Ba8Rh3Ag (R-3m), neutral Ba interstitial, 24-atom cell / DFT-HSE06 / density of states within about 0.4 eV of the Fermi energy 0.575 states/eV per atom
Zr6RuTe2 (P31m) / DFT-HSE06 / density of states within about 0.4 eV of the Fermi energy 0.542 states/eV per atom
Ti2WNi (Fm-3m), neutral Ti-on-Ni antisite, 32-atom cell / SG4 / density of states within about 0.4 eV of the Fermi energy 0.785 states/eV per atom
TiNbCAs (P-6m2) / DFT-r2SCAN / density of states within about 0.4 eV of the Fermi energy 0.312 states/eV per atom
L12 Cu3Zn, Au_Cu, substitution level 1/24 / DFT-PBEsol / density of states within about 0.4 eV of the Fermi energy 0.286 states/eV per atom
PdPtCuAl (Fmmm) / DFT-PBEsol / density of states within about 0.4 eV of the Fermi energy 0.256 states/eV per atom / VRH shear modulus G 73.36 GPa / aggregate Young's modulus Y (VRH) 196.2 GPa / max. Γ phonon freq. (computed cell) 345.8 cm^-1 / E_mix (ref. Pt2CuAl and Pd2CuAl, both Pmmm) -12.77 meV/atom / Hill-averaged Poisson ratio 0.337
ordered In0.75Ga0.25P0.25Sb0.75 (R3m), Si_P, substitution level 1/4 / DFT-r2SCAN / density of states within about 0.4 eV of the Fermi energy 0.156 states/eV per atom
Hf5Ir3 (P6_3/mcm), Au_Ir, 8.33% Au-doped / r2SCAN+SOC / density of states within about 0.4 eV of the Fermi energy 0.807 states/eV per atom
MnAg3Se4 (I-42m), Re substituting for Mn, 1 in 4 / r2SCAN+rVV10 / density of states within about 0.4 eV of the Fermi energy 0.452 states/eV per atom / DOS spin polarization near E_F 45.53 % / M_tot per cell 8.133 μB / maximum site-projected spin moment 3.748 μB
TaV2SnS8 (P2/m), In_V (site 2 of 2), substitution level 1/4 / HSE06+D3(BJ) / density of states within about 0.4 eV of the Fermi energy 0.173 states/eV per atom / DOS spin polarization near E_F 64.68 % / M_tot per cell 4.003 μB / maximum site-projected spin moment 1.808 μB
cubic Laves phase TiCo2, Cr_Co, 25% Cr-doped / DFT-HSE06 / density of states within about 0.4 eV of the Fermi energy 0.625 states/eV per atom
L12 TiPd3 (Pm-3m), Pt substituting for Pd, 8.33% Pt / DFT (LDA) / density of states within about 0.4 eV of the Fermi energy 0.817 states/eV per atom